Computed values

crystal & case & functional & remark & result \\
\hline
gas-phase reaction CdH2 → Cd + H2 & - & r2SCAN-D4//PBE0-D3(BJ) & not checked against measurements & reaction enthalpy at 298 K -41.4 kJ/mol \\
gas-phase reaction CH3NHCH2CH2N(CH3)CH3 → CH3N(CH2)CH3 + CH3NHCH2 & - & optB88-vdW//PBE0-D3(BJ) & not checked against measurements & reaction enthalpy at 298 K 268.9 kJ/mol \\
the gas-phase reaction SiMe3Cl + H2O → SiMe3(OH) + HCl & - & ωB97M-V//PBE0-D3(BJ) & - & reaction enthalpy at 298 K 11.2 kJ/mol; Gibbs energy of reaction at 298 K and 1 bar 9 kJ/mol; Gibbs energy of reaction at 500 K and 1 bar 8 kJ/mol; Gibbs energy of reaction at 700 K and 1 bar 6 kJ/mol \\
the gas-phase ligand exchange MoOCl3 + BH3 → MoH(O)Cl2 + BH2Cl & - & PW6B95-D3(BJ)//ωB97X-D3(BJ) & not checked against measurements & reaction enthalpy at 298 K -10.5 kJ/mol \\
gas-phase reaction PH2(NEtMe) → PH3 + MeN=CHMe & - & PBE0-D3(BJ) & not checked against measurements & reaction enthalpy at 298 K 66.1 kJ/mol; reaction entropy at 298 K and 1 bar 155 J/(mol K) \\
gas-phase reaction BMe2(nBu) → BHMe2 + C4H8 & C4H8: 1-butene & PBE0-D3(BJ) & not checked against measurements & reaction enthalpy at 298 K 140.2 kJ/mol; reaction entropy at 298 K and 1 bar 162 J/(mol K) \\
gas-phase reaction BH2(NEtMe) → BH + HNEtMe & - & PBE0-D3(BJ) & not checked against measurements & reaction enthalpy at 298 K 527.4 kJ/mol; reaction entropy at 298 K and 1 bar 149 J/(mol K) \\
gas-phase reaction HfCpCl3 + cyclo[OSiH2OSiH2] → Hf(OSiH2OSiH2Cl)CpCl2 & second reactant: a molecular model of a siloxane ring of two Si; surface modeled: silica & r2SCAN-D4//ωB97X-D3(BJ) & not checked against measurements & reaction enthalpy at 298 K -128.0 kJ/mol \\
ligand-exchange pathway from MoBr4 + Si2H6 to MoHBr3 + SiH3SiH2Br in the gas phase & - & r2SCAN-D4//ωB97X-D3(BJ) & not checked against measurements & reaction enthalpy at 298 K 41.1 kJ/mol \\
the gas-phase reaction WF6 + SiH(OSiH3)3 → WHF5 + SiF(OSiH3)3 & second reactant: a molecular model of a hydride; surface modeled: silica & r2SCAN-D4//ωB97X-D3(BJ) & not checked against measurements & reaction enthalpy at 298 K 26.4 kJ/mol \\
gas-phase protolysis MoO2Cl2 + (CH3)2NNH2 → MoO2(CH3N(CH3)NH)Cl + HCl & - & ωB97M-V//ωB97X-D3(BJ) & this method missed its lab check on transition metals' reaction enthalpies & reaction enthalpy at 298 K -5.0 kJ/mol; Gibbs energy of reaction at 100 °C and 1 bar 7.5 kJ/mol; Gibbs energy of reaction at 200 °C and 1 bar 10.9 kJ/mol; Gibbs energy of reaction at 300 °C and 1 bar 14.1 kJ/mol; Gibbs energy of reaction at 400 °C and 1 bar 17.2 kJ/mol \\
abstraction ScBr3(g) + SiH3(g) → ScBr2(g) + SiH3Br(g) & - & r2SCAN-D4//ωB97X-D3(BJ) & the same calculation in ωB97M-V missed its lab check on transition metals' reaction enthalpies & reaction enthalpy at 298 K 74.9 kJ/mol \\
gas-phase reaction AlMe2(NEtMe) → AlHMe2 + MeN=CHMe & - & ωB97M-V//PBE0-D3(BJ) & not checked against measurements & reaction enthalpy at 298 K 167.5 kJ/mol; Gibbs energy of reaction at 298 K and 1 bar 117 kJ/mol; Gibbs energy of reaction at 500 K and 1 bar 81 kJ/mol; Gibbs energy of reaction at 700 K and 1 bar 45 kJ/mol \\
ligand-exchange pathway from SiCl(CH3)3 + AlH3 to SiH(CH3)3 + AlH2Cl in the gas phase & - & r2SCAN-D4//ωB97X-D3(BJ) & not checked against measurements & reaction enthalpy at 298 K -50.9 kJ/mol \\
homogeneous gas reaction SiH(CH3)3 + H → SiH(CH2)(CH3)2 + H2 (abstraction by H) & - & ωB97M-V//ωB97X-D3(BJ) & - & reaction enthalpy at 298 K -7.0 kJ/mol; Gibbs energy of reaction at 100 °C and 1 bar -19.7 kJ/mol; Gibbs energy of reaction at 200 °C and 1 bar -23.1 kJ/mol; Gibbs energy of reaction at 300 °C and 1 bar -26.5 kJ/mol; Gibbs energy of reaction at 400 °C and 1 bar -30.0 kJ/mol \\
the gas-phase reaction SiF3N(CH3)2 → SiF3N(CH2)(CH3) + H & - & r2SCAN-D4//PBE0-D3(BJ) & not checked against measurements & reaction enthalpy at 298 K 372.5 kJ/mol \\
SiHCl3 + SiH4 → SiH3SiHCl2 + HCl (silylation, gas phase) & - & PBE0-D3(BJ)//ωB97X-D3(BJ) & not checked against measurements & reaction enthalpy at 298 K 85.9 kJ/mol \\
the gas-phase ligand exchange NbBr5 + Al(CH3)3 → Nb(CH3)Br4 + Al(CH3)2Br & - & r2SCAN-D4//ωB97X-D3(BJ) & not checked against measurements & reaction enthalpy at 298 K -42.6 kJ/mol \\
gas-phase oxidative addition Ir(acac)(cod) + NH3 → IrH(acac)(NH2)(cod) & acac: acetylacetonate, cod: 1,5-cyclooctadiene & r2SCAN-D4//ωB97X-D3(BJ) & the same calculation in ωB97M-V missed its lab check on transition metals' reaction enthalpies; a species has a lower, rearranged form & reaction enthalpy at 298 K 40.0 kJ/mol \\
gas-phase reaction SiF3(O2CH) → SiHF3 + CO2 & - & r2SCAN-D4//PBE0-D3(BJ) & not checked against measurements & reaction enthalpy at 298 K 61.0 kJ/mol \\
the gas-phase reaction Zn(iPr-amd)(C2H5) → Zn(C2H5) + iPr-amd & iPr-amd: N,N'-diisopropylacetamidinate & ωB97M(2)//PBE0-D3(BJ) & not checked against measurements & reaction enthalpy at 298 K 372.5 kJ/mol \\
ligand-exchange pathway from In(CH3)3 + BCl3 to In(CH3)2Cl + BCl2CH3 in the gas phase & - & ωB97M-V//ωB97X-D3(BJ) & not checked against measurements & reaction enthalpy at 298 K -103.3 kJ/mol; Gibbs energy of reaction at 100 °C and 1 bar -104.2 kJ/mol; Gibbs energy of reaction at 200 °C and 1 bar -104.3 kJ/mol; Gibbs energy of reaction at 300 °C and 1 bar -104.3 kJ/mol; Gibbs energy of reaction at 400 °C and 1 bar -104.3 kJ/mol \\
ligand-exchange pathway from HfCl4 + Al(CH3)3 to Hf(CH3)Cl3 + Al(CH3)2Cl in the gas phase & - & ωB97M-V//ωB97X-D3(BJ) & not checked against measurements & reaction enthalpy at 298 K 10.5 kJ/mol; Gibbs energy of reaction at 100 °C and 1 bar 2.4 kJ/mol; Gibbs energy of reaction at 200 °C and 1 bar -0.1 kJ/mol; Gibbs energy of reaction at 300 °C and 1 bar -2.8 kJ/mol; Gibbs energy of reaction at 400 °C and 1 bar -5.5 kJ/mol \\
gas-phase reaction Ru(hfac)2 + H2O → Ru(OH)(hfac) + Hhfac & hfac: hexafluoroacetylacetonato & PBE0-D3(BJ) & not checked against measurements; a ground state's spin is unsure & reaction enthalpy at 298 K 167.6 kJ/mol; reaction entropy at 298 K and 1 bar 75 J/(mol K) \\